DFT results

## α-alumina, carbon substituting for aluminum (CAl), spin state with total moment 2 μB for defect charge +3 and 1 μB for defect charge +2
HISS results
remark: such values missed their lab check
reorganization energy in charge state +3, from the optimized geometry of charge state +2: 1.51 eV
S (q = +3, from the q = +2 geometry): 22
effective phonon energy ħΩ in charge state +3, along the +3/+2 configuration coordinate: 59 meV
reorganization energy in charge state +2, from the optimized geometry of charge state +3: 1.63 eV
S (q = +2, from the q = +3 geometry): 23
effective phonon energy ħΩ in charge state +2, along the +3/+2 configuration coordinate: 64 meV

## baddeleyite-type hafnium oxide, tin–hydrogen defect pair (Sn_Hf–H_i), spin state with total moment 0 μB for defect charge +1 and 1 μB for defect charge 0
DD-r2SCAN results
remark: one charge is never the lowest (negative U); such values missed their lab check
reorganization energy in charge state +1, from the optimized geometry of charge state 0: 1.46 eV
S (q = +1, from the q = 0 geometry): 27
effective phonon energy ħΩ in charge state +1, along the +1/0 configuration coordinate: 49 meV
reorganization energy in charge state 0, from the optimized geometry of charge state +1: 1.20 eV
S (q = 0, from the q = +1 geometry): 26
effective phonon energy ħΩ in charge state 0, along the +1/0 configuration coordinate: 41 meV

## 4H-silicon carbide, magnesium–hydrogen defect pair (Mg_Si–H_i), quasi-cubic (k) Si site, total magnetic moment 2 μB for q = +1 and 1 μB for q = 0, metastable configuration for q = +1
DD-r2SCAN results
remark: such values missed their lab check
reorganization energy in charge state +1, from the optimized geometry of charge state 0: 0.28 eV
S (q = +1, from the q = 0 geometry): 5.0
effective phonon energy ħΩ in charge state +1, along the +1/0 configuration coordinate: 44 meV
reorganization energy in charge state 0, from the optimized geometry of charge state +1: 0.32 eV
S (q = 0, from the q = +1 geometry): 5.4
effective phonon energy ħΩ in charge state 0, along the +1/0 configuration coordinate: 50 meV

## α-quartz silica (space group P3_221), phosphorus–vacancy defect pair (PSi–VSi), spin state with total moment 2 μB for defect charge +1 and 1 μB for defect charge 0
DD-r2SCAN results
remark: such values missed their lab check
reorganization energy in charge state +1, from the optimized geometry of charge state 0: 2.58 eV
reorganization energy in charge state 0, from the optimized geometry of charge state +1: 4.80 eV

## silicon, bismuth–platinum defect pair (BiSi–PtSi), spin state with total moment 0 μB for defect charge +1 and 1 μB for defect charge 0
r²SCAN results
remark: the spin is unsure; from an extrapolated curve; such values missed their lab check
reorganization energy in charge state 0, from the optimized geometry of charge state +1: 0.16 eV
S (q = 0, from the q = +1 geometry): 14